Simulation summary

Formula	Space group	System	Theory	Result
AuSr$_{2}$P	#225	-	PBEsol on HSE06 bands with spin–orbit coupling	direction-averaged μ$_{e}$ at 300 K 383.6 cm² V⁻¹ s⁻¹; hole mobility μ$_{h}$ at 300 K (averaged over directions) 322.7 cm² V⁻¹ s⁻¹
Mg$_{3}$BN$_{3}$ (magnesium boron nitride)	#123	[001] axis strained uniaxially by -1%	PBEsol on HSE06 bands with spin–orbit coupling	direction-averaged μ$_{e}$ at 300 K 177.8 cm² V⁻¹ s⁻¹; electron mobility along the stress direction at 300 K 102.4 cm² V⁻¹ s⁻¹; mean electron mobility transverse to the applied stress at 300 K 215.5 cm² V⁻¹ s⁻¹